Computed values

formula; symmetry; functional; remark; formation energy per atom [eV/atom]
ScAuAl; P6̄2c; PET-OMAD-S (machine-learned potential); -; -0.79
TiW₂Mn; P4/nmm; HSE06 hybrid DFT; doubtful: it includes the strain energy of another functional's geometry; 0.31
Y₇Ni₂Se₂; Imm2; DFT (PBEsol); -; -0.84
PdPtNiTe6; P312; BEEF-vdW; -; -0.27
Ti2NbB4; Immm; DFT-LDA; doubtful: it includes the strain energy of another functional's geometry; -1.00
CsHgFCl2; P21/m; HSE06 hybrid DFT; doubtful: it includes the strain energy of another functional's geometry; -1.56
AuAgCu2; Pmmm; PET-OMat-S (machine-learned potential); -; 0.01
Pt₈Ag; P3̄1m; PET-OMAD-S (machine-learned potential); -; 0.02
ordered PbHf₂.₅Zr₀.₅O₇; Pm; SevenNet-l3i5+D3(BJ) (machine-learned potential); -; -3.10
Nb₃MoCN₂; Immm; PET-MAD-S 1.6 (machine-learned potential); -; -0.84
Pb₃Se₂Te; P3̄m1; DFT (PBEsol); -; -0.48
Ti₄Ag₃; I4/mmm; DFT (PBEsol); -; -0.08
Bi3SeS3; P21/m; r2SCAN meta-GGA; -; -0.31
LiMnCl₃; R3̄; DFT-LDA; -; -1.43
Rb₅TlCl₂Br₄; Cm; MS1; doubtful: it includes the strain energy of another functional's geometry; -1.81
V₄AuC₃; P6₃/mmc; r2SCAN meta-GGA; -; -0.55